First-principles data

## Nb2Si3C5 [I-4m2], biaxially strained by -3.6% in the (001) plane
HSE06 hybrid DFT results
computed bandgap: 0.00 eV